DFT results

Calculations on the reaction Ru(chd)(CO)3* + O* → Ru(chd)(CO)2* + CO2* on Ru(10-11) (chd: 1,3-cyclohexadiene) with harmonic transition-state theory on r2SCAN+rVV10//rev-vdW-DF2 (remark: the same calculation in rev-vdW-DF2 missed its lab check on barriers; only an estimate, as no saddle converged) yield a log10 of the forward rate constant in s⁻¹ at 200 °C, per site at unit coverages of -5.1, a log10 of the forward rate constant in s⁻¹ at 300 °C, per site at unit coverages of -1.9, a log10 of the forward rate constant in s⁻¹ at 400 °C, per site at unit coverages of 0.4 and a log10 of the backward rate constant in site⁻¹ s⁻¹ at 300 °C and unit coverages of 5.5.

Calculations on the Rh(CH2CHCH2)(CO)2 + H → Rh(CO)2 + CH3CHCH2 reaction with all species adsorbed on Rh(111) with harmonic transition-state theory on r2SCAN+rVV10//rev-vdW-DF2 (remark: the same calculation in rev-vdW-DF2 missed its lab check on barriers; DFT didn't follow the whole path; the slab's lower magnetic state isn't used) yield a log10 of the forward rate constant in s⁻¹ at 200 °C, per site at unit coverages of 1.1, a log10 of the forward rate constant in s⁻¹ at 300 °C, per site at unit coverages of 3.2, a log10 of the forward rate constant in s⁻¹ at 400 °C, per site at unit coverages of 4.6 and a log10 of the backward rate constant in site⁻¹ s⁻¹ at 300 °C and unit coverages of 5.2.

With harmonic transition-state theory on rev-vdW-DF2, we obtain for the reaction MoH* + H* → Mo* + H2* on Mo(110) (remark: this method missed its lab check on barriers; only an estimate, as no saddle converged) a log10 of the forward rate constant in s⁻¹ at 200 °C, per site at unit coverages of 3.6, a log10 of the forward rate constant in s⁻¹ at 300 °C, per site at unit coverages of 5.5, a log10 of the forward rate constant in s⁻¹ at 400 °C, per site at unit coverages of 6.8 and a log10 of the backward rate constant in site⁻¹ s⁻¹ at 300 °C and unit coverages of 12.2.

With harmonic transition-state theory on r2SCAN+rVV10//rev-vdW-DF2, we obtain for CCH2CH2CCCH2CHC(ads) → CCH2CH2C(ads) + CCH2CHC(ads) on O-covered Ir(211), initial O coverage 3.7 atoms nm⁻² (lateral cell area: 1.09 nm²) (remark: the same calculation in rev-vdW-DF2 missed its lab check on clean surfaces' barriers; the layer rearranges into a higher form than its reference, and a lower one may exist) a log10 of the forward rate coefficient in s⁻¹ at 200 °C of 3.4, a log10 of the forward rate coefficient in s⁻¹ at 300 °C of 5.1 and a log10 of the forward rate coefficient in s⁻¹ at 400 °C of 6.2.

With harmonic transition-state theory on optB88-vdW//rev-vdW-DF2, we obtain for the reaction TaH3Cp2* → TaH2Cp2* + H* on Si-terminated TaSi2(10-12) (remark: the same calculation in rev-vdW-DF2 missed its lab check on barriers; it probably has a faster way to split) a log10 of the forward rate coefficient in s⁻¹ at 200 °C of 9.9, a log10 of the forward rate coefficient in s⁻¹ at 300 °C of 10.4, a log10 of the forward rate coefficient in s⁻¹ at 400 °C of 10.7, a log10 of the backward rate constant in site⁻¹ s⁻¹ at 300 °C and unit coverages of 2.9 and a common logarithm of the reaction probability per molecule striking the surface from the gas at 300 °C of 0.0.

Calculations on Ta(CH3NCH2)(a) → Ta(a) + CH3NCH2(a) on the Al3Ta(110) surface terminated by Al with harmonic transition-state theory on RPBE//rev-vdW-DF2 yield a log10 of the forward rate coefficient in s⁻¹ at 200 °C of -1.5, a log10 of the forward rate coefficient in s⁻¹ at 300 °C of 1.2, a log10 of the forward rate coefficient in s⁻¹ at 400 °C of 3.1 and a log10 of the backward rate constant in site⁻¹ s⁻¹ at 300 °C and unit coverages of 11.7.

With harmonic transition-state theory on rev-vdW-DF2, we obtain for the reaction Mo((CH3)3CN)2(N(CH3)2)* → Mo((CH3)3CN)(N(CH3)2)* + (CH3)3CN* on Si-terminated Mo3Si(110) (remark: this method missed its lab check on barriers) a log10 of the forward rate coefficient in s⁻¹ at 200 °C of 3.6, a log10 of the forward rate coefficient in s⁻¹ at 300 °C of 5.1, a log10 of the forward rate coefficient in s⁻¹ at 400 °C of 6.2 and a log10 of the backward rate constant in site⁻¹ s⁻¹ at 300 °C and unit coverages of -0.9.

Calculations on CHC* dissociation to CH* + C* on MnP-type RhSi(011) (Si termination, b < a < c setting) with harmonic transition-state theory on RPBE//rev-vdW-DF2 yield a log10 of the forward rate coefficient in s⁻¹ at 200 °C of -14.6, a log10 of the forward rate coefficient in s⁻¹ at 300 °C of -9.7, a log10 of the forward rate coefficient in s⁻¹ at 400 °C of -6.3 and a log10 of the backward rate constant in site⁻¹ s⁻¹ at 300 °C and unit coverages of 2.7.